Within transition-state theory on optB88-vdW//r²SCAN+rVV10 (no better than guessing on published processes), the initial uptake of tricarbonyl(2,3-dimethylbutadiene)ruthenium after the inhibitor acetic acid (100 Pa; a full layer wherever it stays) on bare Ru(0001) vs. amorphous Si3N4 (4.3 nm⁻² NH2, 4.3 nm⁻² NH) (under 10 Pa of precursor) (remark: r2SCAN+rVV10 missed its lab check on sticking probabilities; first steps on ideal surfaces, not a film's selectivity; one patch of a glass that a learned potential made; the slab has a lower form; this approach missed its lab check on selectivity; uptake on Ru(0001) is rough; uptake on Si3N4 may be too low) is found to have a decadic logarithm of the uptake rate ratio r(Ru(0001))/r(Si3N4) at 150 °C of -10.1, a decadic logarithm of the uptake rate ratio r(Ru(0001))/r(Si3N4) at 250 °C of -8.0 and a decadic logarithm of the uptake rate ratio r(Ru(0001))/r(Si3N4) at 350 °C of -5.9.